CdMgSTe in Pmm2, (001) in-plane biaxial strain of -4.5% by PBEsol -> volume 28 Å³ per atom
CoFeCrSi in F-43m by vdW-DF-cx -> volume 11 Å³ per atom
Zn₂Cd₂Mg₂TeSe₅ in Pm by PET-OMat-S (machine-learned potential) -> volume 28 Å³ per atom
Zn₄SSe₂Te in Cmmm by PBEsol -> volume 19 Å³ per atom